Calculated properties

compound	symmetry	theory	VRH shear modulus G [GPa]	Young's modulus (Voigt–Reuss–Hill average) [GPa]	isotropic Poisson ratio (VRH)	polycrystalline P-wave velocity [km s⁻¹]	transverse sound velocity vt of the polycrystalline aggregate [km s⁻¹]	elastic Debye temperature θD [K]
MgPtZn	Pm	PET-MAD-S 1.6 (machine-learned potential)	39.93	106.4	0.332	3.928	1.969	264.8